DFT results

Formula & Symmetry & System & Theory & Calculated band gap [eV] \\
\hline
Ta$_{2}$NbCN$_{2}$ & No. 6 & strained +4.5% in shear between [100] and [010] & LDA & 0.00 \\
hafnium zirconate (HfZrO$_{4}$) & No. 115 & - & SCAN+rVV10 & 4.85 \\
Mg$_{3}$ZnO$_{4}$ & No. 156 & (0001) plane strained biaxially by -0.75% & PBEsol & 2.05 \\
Hf$_{2}$Ta$_{3}$NbC$_{4}$ & No. 5 & - & r2SCAN & 0.00 \\
Nb2CSi & P63/mmc & - & HSE06 & 0.00 \\
Sr$_{2}$AuO$_{2}$F & No. 166 & - & r2SCANh & 3.71 \\
In$_{3}$Te$_{4}$ & No. 166 & uniaxial strain ε = +0.75% along [1$\bar{1}$00] & r2SCAN+D3(BJ)-ATM+SOC & 0.00 \\
HgGa$_{2}$PbBr$_{4}$ & No. 12 & - & optB86b-vdW & 1.42 \\
RbCuO$_{2}$ & No. 63 & - & DD-RSH-CAM & 5.65 \\
GeH3Cl & Cmc21 & at 6 GPa & HISS & 6.34 \\
Sr$_{2}$ZnAsBi & No. 11 & fixed Sr$_{2}$ZnPBi cell & M06-SX & 0.74 \\
LaH$_{2}$I & No. 166 & strained +1.5% in shear between [11$\bar{2}$0] and [1$\bar{1}$00] & HISS & 3.44 \\
Ti$_{3}$Ir$_{2}$Pt & No. 123 & (001) plane strained biaxially by -1.2% & r2SCAN & 0.00 \\
W2Ti2S7Se & P3m1 & +3% biaxial strain in the (0001) plane, other dimensions held & optB86b-vdW & 0.00 \\
RuMo$_{5}$Al$_{2}$ & No. 115 & - & HSE06 & 0.00 \\
Ba$_{6}$S$_{5}$Te & No. 12 & - & r2SCAN-L & 2.22 \\